Within r2SCAN ΔSCF on HSE06 geometries, an O atom (bonded to 1 H at 0.97 Å, 1 Zn at 2.00 Å, 1 In at 2.13 Å and 1 Hf at 2.37 Å; bonded to the added H; 0.1 Å into the amorphous InGa3Zn2O8 from the interface) at a Ga vacancy with added 3 H (charge +3; spin moment 1 μB; 2.4 Å into the amorphous InGa3Zn2O8 from the interface) in a stack of amorphous InGa3Zn2O8 capped with amorphous HfO2 (remark: atoms' shifts narrowly missed their lab check; one small model of the interface; the mean of any spin-split line; includes a wider rearrangement of the stack; an unsure alignment; atoms move off their sites) is found to have a core-level O 1s binding-energy shift (relative to the same atom without the defect) of 2.72 eV.
Within r2SCAN+rVV10, rocksalt MgO with 4 Mg replaced by Be in a supercell of 16 formula units (one quasi-random cell, (001) film clamped to the lattice of NbN, space group P1, pseudocubic axes a ≤ b) (remark: not checked against measurements; the rock-salt cell is far from its ideal form; the film keeps a shear from its dopants' order; includes local shifts around the defects) is found to have an ionic polarization from formal charges of 5.9 μC/cm².
SiBrI3* dissociation to SiBrI2* and I* on C54-phase TiSi2(131) with mixed Si/Ti termination (indexed with a < b < c) was studied in harmonic transition-state theory on r2SCAN+rVV10//rev-vdW-DF2 (remark: the same calculation in rev-vdW-DF2 missed its lab check on barriers; it probably has a faster way to split; an earlier saddle may be higher; a reactant or product has no intact minimum; further bonds break past the saddle), where its log10 of the backward rate constant in s⁻¹ (300 °C, per site at unit coverages) equals 2.2.
Within HSE06 hybrid DFT, Si on C's site near the interface of Al2O3 on 4H-SiC(0001) (3.2 Å into the 4H-SiC from interface 2, the C face, (000-1), of 4H-SiC against Al2O3, at a site bonded to 4 Si) (remark: one site in one model; this method missed its lab check) is found to have an effective correlation energy U (charge +1) of 0.53 eV, an effective correlation energy U (charge 0) of 2.58 eV and an effective correlation energy U (charge -1) of -1.09 eV.
In–N bond scission in InCl2(H2O)-NHIn(OH)2(H2O), a molecular model of InN, via acidic hydrolysis with H3O⁺ in water (3 additional explicit water molecules, 1 M etchant, hydrolysis) was studied in r2SCAN-D4/SMD//B3LYP-D4 (remark: this method missed its lab check; the change with temperature is unreliable; the metal has fewer neighbors than in many solids, so may react far more easily than its film; the metal may hold too few waters; ωB97M-V's barriers on metals are below measured ones; forms with a further bridge, which can be much lower, were left out), where its log10 of the Eyring rate per bond in s⁻¹ (80 °C, 1 mol/L of etchant) equals 3.1 and its log10 of the Eyring rate per bond in s⁻¹ (160 °C, 1 mol/L of etchant) equals 4.7.
Within r2SCAN ΔSCF on r2SCAN+rVV10 geometries, a surface Ru atom (bonded to 9 Ru, and to Ti of the adsorbate; level with the adsorbate-free surface's top heavy atom) beside intact adsorbed TiI4 on adsorbate-free Ru(0001) (adsorbate coverage of 0.99 per nm²) (remark: its lab check passed, but had no case like this; partly dissociated, with a bond stretched by over 18%; at best metastable, as a reacted form is lower) is found to have a core-level Ru 3d5/2 binding energy (from the Fermi level, calibrated to one measured line) of 279.65 eV, a core-level Ru 3d5/2 binding-energy shift (relative to the substrate's own line) of -0.34 eV, an initial-state part of the Ru 3d5/2 shift (relative to the substrate's own line) of -0.59 eV and a final-state (screening) part of the Ru 3d5/2 shift (relative to the substrate's own line) of 0.25 eV.
Within PBEsol ΔSCF on r2SCAN+rVV10 geometries, a C atom (in a molecule with no bond to the surface; bonded to 2 C and Si) of intact adsorbed SiPh(OMe)3 on β-Si3N4(0001) with 6.0 NH2 and 6.0 NH per nm² (coverage 0.67 per nm²) (remark: not checked against measurements; less sure, as electrons probably drifted into a level that the hole pulls down) is found to have a core-level C 1s binding-energy shift (relative to C bonded to 2 C and Si in gaseous SiPh(OMe)3) of -0.77 eV.
Within harmonic transition-state theory on rev-vdW-DF2, the reaction AlH3(N(CH3)3)* → AlH3* + N(CH3)3* on Al-terminated γ-TiAl(110) precovered with 3.7 CH3CH(CH3)O per nm² (1.37 nm² cell) (remark: this method missed its lab check on clean surfaces' barriers; the layer rearranges into a higher form than its reference, and a lower one may exist; it may split as it lands; the search may have missed a lower arrangement of the layer; the barrier may be far too high, as the top wasn't joined to the reactant; no saddle, as the path falls straight to the products; may be too fast, as any rise to the separated fragments isn't counted) is found to have a log10 of the forward rate constant in s⁻¹ (200 °C) of 6.3, a log10 of the forward rate constant in s⁻¹ (300 °C) of 7.7 and a log10 of the forward rate constant in s⁻¹ (400 °C) of 8.6.
the protonolysis reaction Sn(CH3)3(OH)(g) + H2O(g) → Sn(CH3)2(OH)2(g) + CH4(g) was studied in PW6B95-D3(BJ)//ωB97X-D3(BJ), where its reaction enthalpy at 298 K equals -58.9 kJ/mol.
a regular Zr-O bond near the interface of orthorhombic Hf0.5Zr0.5O2(100) on amorphous SiO2 (0.6 Å into the orthorhombic Hf0.5Zr0.5O2 from interface 1, total charge 0, reaction: Zr-O + H2O → Zr-OH + H-O) was studied in r2SCAN meta-GGA (remark: one path at one site in one model; not checked against measurements), where its reaction energy (final less initial state) equals -0.37 eV.
Within r2SCAN+rVV10, the etch step NF3(g) → 2 F (each on 2 Ni) + NF (on 4 Ni) (NF3 breaking its N-F bond) on clean (100) surface of nickel (0.96 nm² surface cell) is found to have a zero-point correction to the adsorption energy before reaction of -0.02 eV and a zero-point correction to the reaction energy (from the separated reactants to the product) of -0.04 eV.
Within PBEsol ΔSCF on r2SCAN geometries, an added Si atom (bonded to 4 O at 1.61 to 1.68 Å; 3.1 Å into the monoclinic HfO2(010) from the electrode's outer plane) at Si on Hf's site (3.1 Å into the monoclinic HfO2(010) from the electrode's outer plane) in a stack of metal-insulator-metal stack of monoclinic (010) HfO2 with (001) TiN electrodes (remark: atoms' shifts narrowly missed their lab check; one small model of the interface; the stack has a lower, rebuilt form; includes a wider rearrangement of the stack; the oxide's binding energies are probably too high) is found to have a core-level Si 2p binding energy (from the Fermi level, calibrated to one measured line) of 103.32 eV.
An ordered monolayer of the sulfonic acid C18H38O3S (R-SO3H → RSO3* + ½ H2, R = octadecyl) on bare Al(111) substrate was studied in optB88-vdW on rev-vdW-DF2 geometries (remark: this kind of calculation missed its lab check), where its packing density with the lowest energy per molecule (out of 3.63, 4.15 and 4.84) equals 3.63 molecules/nm².
A surface Zn atom (bonded to 3 O, and to N of the adsorbate; 0.3 Å above the adsorbate-free surface's top heavy atom) beside the adsorbed product of the step SiH2(NEt2)2 → SiH2(NEt2)* + NEt2* on clean wurtzite ZnO(10-10) (adsorbate coverage of 0.75 per nm²) was studied in HSE06 ΔSCF on r2SCAN+rVV10 geometries (remark: its lab check passed, but had no case like this; the product may have lower forms), where its core-level Zn 2p3/2 binding-energy shift (relative to the substrate's own line) equals 0.97 eV.
the gas-phase reaction Mn(CF3)(CO)5 → Mn(CF3)(CO)4 + CO was studied in a collision-limit estimate on PBE0-D3(BJ) (remark: not checked against measurements), where its log10 of an upper bound on the high-pressure rate constant in s⁻¹ (200 °C) equals 1.3, its log10 of an upper bound on the high-pressure rate constant in s⁻¹ (300 °C) equals 4.3 and its log10 of an upper bound on the high-pressure rate constant in s⁻¹ (400 °C) equals 6.4.
Within ωB97M-V/C-PCM//B3LYP-D4, the Si–C bond-breaking reaction between H2O and the organosilicate low-k model compound Si(OH)3-CH3 in the aqueous phase (pure water, 2 explicit water molecules added, direct reaction, no adduct formed) (remark: this method missed its lab check) is found to have a Gibbs energy of the reactant complex relative to the separated reactants (25 °C) of 9.5 kJ/mol, a Gibbs energy of the transition state relative to the separated reactants (Si-O forms, Si-C breaks and 3 H transfers, 25 °C) of 222.8 kJ/mol and a Gibbs energy of the product complex relative to the separated reactants (25 °C) of -74.8 kJ/mol.
Within r2SCAN meta-GGA, the recoil ejection of H from the surface of Si0.5Ge0.5(100)-2×1 passivated with one hydrogen atom per dimer atom (H recoil perpendicular to and away from the surface, site 0.08 Å below the outermost atom, 1 H–Si surface bond, cell area 1.22 nm², 0 K) is found to have a length of its H-Si bond to the surface (before the kick) of 1.49 Å and a Bader charge of the kicked H (before the kick) of -0.61 e.
Within r2SCAN meta-GGA, an O atom (bonded to 1 In, 2 Ga and 1 Zn; 3.07 Å from the defect) at an O vacancy holding two H (charge +2; as one H on metal and a hydroxyl; the missing O was bonded to 1 In and 2 Ga; nearest metals Ga at 1.9 Å, In at 1.9 Å, Ga at 3.1 Å, Ga at 3.2 Å and Ga at 3.6 Å) in non-crystalline In–Ga–Zn oxide with [In]:[Ga]:[Zn] = 2:3:1 (remark: not checked against measurements; a learned potential made the glass; includes a lasting rearrangement of the glass; without the cell's charged background, about 0.2 eV higher per unit of positive charge; with the core hole its sign may differ) is found to have an initial-state O 1s binding-energy shift (relative to its element's mean in the defect-free film) of -0.03 eV and an initial-state O 1s binding-energy shift (relative to the same atom without the defect) of -0.27 eV.
A recoil event initiated on the indium sublattice of InGaAs2 (CuAu-ordered zinc-blende lattice, recoiling atom coordinated by 4 As, 144-atom supercell at 0 K, launched roughly 3° away from [100] (56° from the nearest bonded neighbour), 1.9 Å impact parameter on the As atom 4.5 Å ahead) was studied in r2SCAN molecular dynamics, where its greatest kinetic energy of any other atom (after a recoil of 6.91 eV) equals 0.6 eV, its greatest kinetic energy of any other atom (after a recoil of 8.29 eV) equals 0.8 eV, its greatest kinetic energy of any other atom (after a recoil of 9.95 eV) equals 0.9 eV, its greatest kinetic energy of any other atom (after a recoil of 11.9 eV) equals 0.8 eV, its greatest kinetic energy of any other atom (after a recoil of 14.3 eV) equals 1.7 eV and its greatest kinetic energy of any other atom (after a recoil of 17.2 eV) equals 3.5 eV.
The etch step (*O)SiF(CH3)2 + HCl(g) → *OH + SiClF(CH3)2(g) (HCl breaking the last Si-O back bond) on α-cristobalite SiO2(101) with 4.9 single silanols per nm² (1.63 nm² cell) was studied in r2SCAN+rVV10 (remark: this method missed its lab check on barriers), where its activation barrier (from the adsorbed state) equals 1.20 eV, its transition-state energy (relative to the separated reactants) equals 0.80 eV and its reverse barrier (from the adsorbed products) equals 0.87 eV.
An ordered alloy with Y on 1 of 4 Al sites in AlN (P63mc) (wurtzite structure, neutral Al3YN4 cell of symmetry P3m1, Y fills whole (0001) planes, in shear on (10-10) along [-12-10], other stresses relaxed) was studied in r2SCAN meta-GGA (remark: the cell distorts with no load, and only one orientation of that was followed; a plane has slipped, so the cell is no longer wurtzite), where its true shear stress (at 1.4% shear strain) equals 1.57 GPa, its true shear stress (at 3.5% shear strain) equals 3.88 GPa, its true shear stress (at 7% shear strain) equals 7.46 GPa, its true shear stress (at 10.5% shear strain) equals 10.5 GPa, its true shear stress (at 14% shear strain) equals 12.8 GPa and its true shear stress (at 17.5% shear strain) equals 14.2 GPa.
Within r2SCAN meta-GGA, a (210)-oriented surface of common salt (NaCl) (#225) (16.3 Å thick slab, stepped cut, 5.60 × 12.52 Å surface cell, topmost Cl atom) is found to have a Bader charge of -0.89 e and a shortest Cl-Na distance of 2.738 Å.
Within HSE06-D3//r2SCAN+rVV10, InMe3 adsorbed on GaAs(110), with one OH on each top Ga and one H on each top As (intact molecule, surface coverage 0.74 nm^-2) (remark: not checked against measurements; the surface is metastable, as it has a lower form; at best metastable, as a reacted form is lower in r2SCAN+rVV10) is found to have an adsorption energy (negative if bound) of -1.13 eV.
Within r2SCAN meta-GGA, Ta at the Ru(0001)/N-terminated wurtzite AlN(000-1) coincidence interface (solute occupying the most open Ru site, one per 0.76 nm², surface cells matched 4:3, rotated by 30°, AlN strained 0.5% and 0.5%) (remark: not checked against measurements; an idealized interface, with no sites tried inside the AlN) is found to have a segregation energy from a substitutional site in bulk Ru (negative if bound) of -1.47 eV.